First-principles data

La5AgS8 (No. 82), +1.6% biaxial strain in the (100) plane by DFT (r2SCAN) -> cell volume per atom 24.2 Å^3/atom